| Formula | Case | Functional | Remark | Result |
|---|---|---|---|---|
| an O vacancy near the interface of amorphous SiO2 on amorphous InGaZnO4 | 2.2 Å into the amorphous InGaZnO4 from interface 2, total charge +2, reaction: H in the O vacancy + H on a nearby anion → the vacancy + H2 | HSE06 + transition-state theory with a kT/h prefactor | one path at one site in one model; the reactants have a lower arrangement; not checked against measurements | log10(kf/s⁻¹) with zero-point energy correction at 125 °C -0.1; log10(kf/s⁻¹) with zero-point energy correction at 400 °C 5.4 |
| N(Si)2 dangling-bond defect near the interfaces of Si3N4 with the polar faces of Al0.25Ga0.75N | 3.3 Å into the amorphous Si3N4 from interface 1, the metal face, (0001), of Al0.25Ga0.75N against Si3N4, total charge 0, reaction: N• + H2 → N-H + H | LC-ωPBE + transition-state theory with a kT/h prefactor | one path at one site in one model; not checked against measurements | log10(kf/s⁻¹) with zero-point energy correction at 125 °C 10.2; log10(kf/s⁻¹) with zero-point energy correction at 400 °C 11.5; log10(k_reverse [s⁻¹]) at 125 °C, incl. ZPE 1.0; log10(k_reverse [s⁻¹]) at 400 °C, incl. ZPE 6.1 |
| an O vacancy near the interface of amorphous HfO2 on monolayer WSe2 | 2.0 Å into the amorphous HfO2 from interface 1, total charge +1, reaction: H in the O vacancy → the vacancy + H on a nearby anion | HSE06+D3(BJ) + transition-state theory with a kT/h prefactor | one path at one site in one model; not checked against measurements | log10(kf/s⁻¹) with zero-point energy correction at 125 °C -21.1; log10(kf/s⁻¹) with zero-point energy correction at 400 °C -7.0; log10(k_reverse [s⁻¹]) at 125 °C, incl. ZPE 9.0; log10(k_reverse [s⁻¹]) at 400 °C, incl. ZPE 10.8 |
| V_O defect in the interface region of a-HfO2 on a-InGaZnO4 | 1.5 Å into the amorphous HfO2 from interface 2, total charge +2, reaction: among the atoms of H in the O vacancy + H on a nearby anion, a step that breaks Hf-O, Hf-O, Hf-O and O-H and forms Hf-O, Hf-O and O-H | HISS + transition-state theory with a kT/h prefactor | one path at one site in one model; a more direct path may be much lower; not checked against measurements | log10(kf/s⁻¹) with zero-point energy correction at 125 °C -6.7; log10(kf/s⁻¹) with zero-point energy correction at 400 °C 1.6; log10(k_reverse [s⁻¹]) at 125 °C, incl. ZPE -6.8; log10(k_reverse [s⁻¹]) at 400 °C, incl. ZPE 1.5 |
| V_O defect in the interface region of a-HfO2 on a-InGaZn4O7 | 6.6 Å into the amorphous InGaZn4O7 from interface 2, total charge +1, reaction: H in the O vacancy → the vacancy + H on a nearby anion | HISS + transition-state theory with a kT/h prefactor | one path at one site in one model; an end point may not be fully relaxed; the path dips below its start; not checked against measurements | log10(kf/s⁻¹) with zero-point energy correction at 125 °C -4.0; log10(kf/s⁻¹) with zero-point energy correction at 400 °C 3.2 |
| an N dangling bond (backed by two Si) near the interface of nitrided SiO2 on Si0.75Ge0.25(110) strained to Si | 0.3 Å into the amorphous SiO2 from interface 2, total charge +1, reaction: N-H → bare N + H in a nearby bond | HSE06 + transition-state theory with a kT/h prefactor | one path at one site in one model; the bonds that change differ from those named; a carrier stays in the bands, so the reacting atoms have another charge; not checked against measurements | log10(kf/s⁻¹) with zero-point energy correction at 125 °C -25.9; log10(kf/s⁻¹) with zero-point energy correction at 400 °C -9.8 |
| an O vacancy near the interface of amorphous ZrO2 on amorphous Al2O3 | 0.1 Å into the amorphous Al2O3 from interface 1, total charge +2, reaction: H in the O vacancy + H on a nearby anion → the vacancy + H2 | r²SCAN + transition-state theory with a kT/h prefactor | one path at one site in one model; not checked against measurements | log10(kf/s⁻¹) with zero-point energy correction at 125 °C -1.1; log10(kf/s⁻¹) with zero-point energy correction at 400 °C 4.9; log10(k_reverse [s⁻¹]) at 125 °C, incl. ZPE 9.0; log10(k_reverse [s⁻¹]) at 400 °C, incl. ZPE 10.9 |
| near-interface Si dangling bond with three N back-bonds at Si3N4 on both polar faces of GaN | 5.1 Å into the amorphous Si3N4 from interface 2, the N face, (000-1), of GaN against Si3N4, total charge 0, reaction: Si-H + HF → Si-F + H2 | r²SCAN + transition-state theory with a kT/h prefactor | one path at one site in one model; not checked against measurements | log10(kf/s⁻¹) with zero-point energy correction at 125 °C -6.9; log10(kf/s⁻¹) with zero-point energy correction at 400 °C 1.4; log10(k_reverse [s⁻¹]) at 125 °C, incl. ZPE 5.2; log10(k_reverse [s⁻¹]) at 400 °C, incl. ZPE 8.6 |
| V_O defect in the interface region of a-HfO2 on a-SiO2 | 5.4 Å into the amorphous SiO2 from interface 1, total charge 0, reaction: Si-Si + H2 → Si-H + H-Si | HISS + transition-state theory with a kT/h prefactor | one path at one site in one model; not checked against measurements | log10(kf/s⁻¹) with zero-point energy correction at 125 °C -32.7; log10(kf/s⁻¹) with zero-point energy correction at 400 °C -13.8 |
| Si DB with Si_2O backbonding near the SiO2/Si(001) interface | 1.2 Å into the Si from interface 1, total charge 0, reaction: Si• + HF → Si-F + H | r²SCAN+rVV10 + transition-state theory with a kT/h prefactor | one path at one site in one model; the released atom ends up bonded, not free; more than one step, with one saddle converged; not checked against measurements | log10(kf/s⁻¹) with zero-point energy correction at 125 °C 4.6; log10(kf/s⁻¹) with zero-point energy correction at 400 °C 8.2; log10(k_reverse [s⁻¹]) at 125 °C, incl. ZPE -9.8; log10(k_reverse [s⁻¹]) at 400 °C, incl. ZPE -0.3 |
| silicon dangling bond back-bonded to three silicon atoms near the interface of HfO2 with Si(001) | 0.6 Å into the Si from interface 1, the upper (001) face of Si against HfO2, total charge 0, reaction: Si-H → H in one of that atom's back bonds | HISS + transition-state theory with a kT/h prefactor | one path at one site in one model; the same calculation in HSE06 missed its lab check | log10(kf/s⁻¹) with zero-point energy correction at 125 °C -7.2; log10(kf/s⁻¹) with zero-point energy correction at 400 °C 1.3 |
| a regular Si-O bond near the interface of SiO2 on GaN(1-100) | 1.3 Å into the amorphous SiO2 from interface 1, total charge 0, reaction: Si-O + H2 → Si-H + H-O | r²SCAN + transition-state theory with a kT/h prefactor | one path at one site in one model; not checked against measurements | log10(kf/s⁻¹) with zero-point energy correction at 125 °C -24.8; log10(kf/s⁻¹) with zero-point energy correction at 400 °C -9.2; log10(k_reverse [s⁻¹]) at 125 °C, incl. ZPE -2.6; log10(k_reverse [s⁻¹]) at 400 °C, incl. ZPE 4.0 |
| normal Si-Si linkage near the interface of Si-lattice-matched strained Si0.5Ge0.5(001) with SiO2 | 1.6 Å into the Si0.5Ge0.5 from interface 1, total charge 0, reaction: among the atoms of Si-Si + H2O, a step that breaks Si-Si and O-H and forms Si-O, Si-H and Si-O | HISS + transition-state theory with a kT/h prefactor | one path at one site in one model; a more direct path may be much lower; not checked against measurements | log10(kf/s⁻¹) with zero-point energy correction at 125 °C -20.1; log10(kf/s⁻¹) with zero-point energy correction at 400 °C -6.4; log10(k_reverse [s⁻¹]) at 125 °C, incl. ZPE -17.2; log10(k_reverse [s⁻¹]) at 400 °C, incl. ZPE -4.7 |
| threefold-coordinated Si atom bonded to two N and one O, close to the Si4O5N2/Si(001) interface | 1.9 Å into the amorphous Si4O5N2 from interface 1, total charge 0, reaction: Si-H → bare Si + H on a nearby anion | RPBE + transition-state theory with a kT/h prefactor | one path at one site in one model; not checked against measurements | log10(kf/s⁻¹) with zero-point energy correction at 125 °C -24.7; log10(kf/s⁻¹) with zero-point energy correction at 400 °C -9.1; log10(k_reverse [s⁻¹]) at 125 °C, incl. ZPE 7.6; log10(k_reverse [s⁻¹]) at 400 °C, incl. ZPE 10.0 |
| V_O defect in the interface region of a-Al2O3 on a-InGa3Zn2O8 | 1.3 Å into the amorphous Al2O3 from interface 2, total charge +2, reaction: H in the O vacancy + H on a nearby anion → the vacancy + H2 | r²SCAN + transition-state theory with a kT/h prefactor | one path at one site in one model; the reactants have a lower arrangement; not checked against measurements | log10(kf/s⁻¹) with zero-point energy correction at 125 °C 4.7; log10(kf/s⁻¹) with zero-point energy correction at 400 °C 8.3 |
| a C dangling bond (backed by three C, a C on a Si site of the top layer) near the interface of SiO2 on the polar faces of 4H-SiC (model 4) | 0.9 Å into the 4H-SiC from interface 1, the Si face, (0001), of 4H-SiC against SiO2, total charge 0, reaction: C• + HCl → C-Cl + H | RPBE + transition-state theory with a kT/h prefactor | one path at one site in one model; not checked against measurements | log10(kf/s⁻¹) with zero-point energy correction at 125 °C -2.6; log10(kf/s⁻¹) with zero-point energy correction at 400 °C 3.9 |